Calculated properties

Calculations on Zn3PbS4 (Pm-3m) with DFT-PBEsol (remark: doubtful: the cell and its end members may not have kept one structure) yield an energy of mixing ΔE_mix (reference states: PbS and ZnS, both in space group Fm-3m) of 160.7 meV atom⁻¹.